Simulation summary

Within DFT-PBEsol, ZrTaSiGe in Pmmm, orthorhombic (remark: doubtful: it includes the strain energy of another functional's geometry) is found to have an energy of mixing from Zr2SiGe and Ta2SiGe in the Pmmm structure of 24.31 meV/atom.